Computed values

Pd2Nb5 [I4/mmm], (100) surface, film 4.9 angstroms in thickness by r2SCAN → work function φ 3.8 eV